Computed values

LDA on r2SCAN+rVV10 geometries predicts that a free-standing (110)-cut membrane of rutile-structured SnO2 (P42/mnm) comprising 6 cationic layers (p(2×1), clean surfaces, 1 Ti on Sn sites per 43 Å², dopants one cation layer below the surface) (remark: not checked against measurements) has a solution energy (taking up rutile TiO2 and giving off rutile SnO2) of 0.370 eV per Ti and a change in E_vac(dopant side) − E_vac(far side) due to doping of 0.15 eV.